Simulation summary

We ran r²SCAN on Cd2Ge2P3As (No. 5) and found that its lattice constant a is 12.35 Å, its lattice constant b is 5.800 Å and its lattice constant c is 5.840 Å.